Simulation summary

Q: What does rev-vdW-DF2 give for the reaction Ti(N(CH3)2)2Cl2* → Ti(N(CH3)2)Cl2* + N(CH3)2* on Al-terminated γ-TiAl(110) precovered with 6.6 H per nm² (1.37 nm² cell) (remark: counts from the reactant's rearranged layer)?
A: The Ti-N distance in the transition state (breaking bond) is 3.47 Å, the magnitude of the transition state's imaginary frequency (rigid slab) is 115 cm-1, the net Bader charge on the adsorbate in the transition state is -1.81 e and the zero-point correction to the forward barrier is -0.06 eV.